## monoclinic BaAgVTe$_3$ (P2$_1$/m, no. 11), (100) face, 7.8 Å film
DFT (r2SCAN) results
mean distance to the closest neighbouring atom: 2.829 Å
vertical distance between the film's topmost and bottommost nuclei: 6.502 Å
minimum interatomic distance: 2.706 Å

## trigonal HfPt$_4$Se$_{10}$ (P-3m1, no. 164), neutral Pt vacancy (V$_\text{Pt}$) (site 1 of 2), 45-atom cell
r2SCAN+D3(BJ) results
density of states within about 0.4 eV of the Fermi energy: 0.187 states/eV per atom

## tetragonal Co$_4$Ga$_3$Ge (P4/mmm, no. 123)
PET-OMat-S (machine-learned potential) results
lowest Γ-point phonon frequency excluding acoustic modes (imaginary reported as negative): 72.89 cm⁻¹

## Ba2TiO4 (P21/c), Ga substituting for Ti, 1 in 4
r2SCAN+rVV10 results
total magnetic moment per cell: 1 Bohr magnetons
highest spin magnetic moment among all atomic sites: 0.656 Bohr magnetons